At the r²SCAN with semicore states level, an O atom (bonded to 2 In, 1 Ga and 1 Zn at 1.98 to 2.34 Å) in amorphous mixed oxide of indium, gallium and zinc in the atomic proportions 5:1:6 (pristine structure from quench run 3) (remark: such values missed their lab check; a learned potential made the glass; the sign means little, as η is near 1) shows a quadrupole coupling C_Q of ¹⁷O of 3.04 MHz.